Computed values

Compound & Space group & System & Functional & Remark & Result \\
\hline
Al$_{5}$Co$_{4}$Ta & #123 & - & hybrid DFT (HSE06) & - & density of states within about 0.2 eV of the Fermi energy 0.264 states/eV per atom \\
C$_{2}$GaOTi$_{4}$ & #187 & - & AM05 & - & cell volume per atom 12 Å³/atom \\
FeSc$_{2}$Ta & #44 & - & PET-OMat-S (machine-learned potential) & without LO-TO splitting & highest-frequency Γ mode without LO–TO splitting 260 1/cm \\
LiAg2TaSe4 & I-4 & -4.5% uniaxial strain along [100], other dimensions held & GLLB-SC & doubtful & electron band mass 0.70 m0 \\